AlBN2 (Pm) was studied in r2SCAN+rVV10, where its volume equals 9.4 Å³/atom.
Fe1 Zr2 (I4/mcm) was studied in DFT-PBEsol, where its density of states within about 0.4 eV of the Fermi level equals 1.093 states/eV per atom and its highest zone-centre vibration of the computed cell equals 254.5 cm⁻¹.
Within DFT-PBEsol, Cu1 O4 Sr2 Zn1 (Amm2) is found to have a density of states within about 0.4 eV of the Fermi level of 0.449 states/eV per atom, a spin polarisation near the Fermi level of -35.04 %, a highest zone-centre vibration of the computed cell of 597.4 cm⁻¹, a largest spin moment on one atom of 0.492 μB and an energy of mixing from SrZnO2 and SrCuO2 in the Cmcm structure of 25.57 meV/atom.
Mg2Y2LuIn (P-3m1) (+0.75% biaxial strain in the (0001) plane) was studied in DFT-r2SCAN, where its lowest optical phonon at the zone centre (negative if imaginary) equals 75.20 cm⁻¹.
Ca1 In2 O4 (P2₁/m) was studied in DFT-r2SCAN, where its static dielectric constant equals 13.6.
Au1 Sc1 Te2 (R3̄m) was studied in r2SCAN0, where its theoretical smallest direct gap equals 2.499 eV.
Within DFT-r2SCAN, Pt1 Ti1 Zr1 (I4mm) is found to have a density of 10.31 g/cm³, a mean distance to the nearest neighbour of 2.785 Å, a lattice constant a of 3.251 Å, a lattice constant c of 10.18 Å and a mean distance from the Pt site to its 13 nearest neighbours of 2.987 Å.
Au1 Br2 Cl2 K2 (Cmmm) was studied in r2SCAN+SOC, where its formation energy equals -1.39 eV/atom.
Within MS-B86bl, TiV5Sn2 (P-4m2) is found to have a density of states within about 0.2 eV of the Fermi level of 1.462 states/eV per atom.
CaLa2PtO (P4/mmm) was studied in SevenNet-l3i5 (machine-learned potential), where its lowest optical phonon at the zone centre (negative if imaginary) equals -33.63 cm⁻¹.
L10 PtPd was studied in mBEEF, where its volume equals 14.8 Å³/atom.
Within DFT-r2SCAN, Bi1 Li2 Na1 (R3m) is found to have an electron effective mass of 0.10 m_e.
ordered Cs₀.₂₅Rb₀.₂₅Li₀.₅I (Imm2) (+2% (100) biaxial strain, out-of-plane dimension fixed) was studied in DFT-HSE06, where its theoretical smallest direct gap equals 4.579 eV.
Ag1 Au1 F6 (P312) was studied in r2SCAN+SOC, where its volume equals 14.7 Å³/atom.
Ni1 O6 V2 (C2/m) was studied in PET-OMat-S (machine-learned potential) (remark: doubtful: it relaxed to a cell whose proportions differ from the given one's by over 8%), where its lowest optical phonon at the zone centre (negative if imaginary) equals 86.41 cm⁻¹.
Ga1 Pt1 Sr1 Zn2 (Imm2) was studied in DFT-HSE06, where its elastic Debye temperature equals 208.0 K.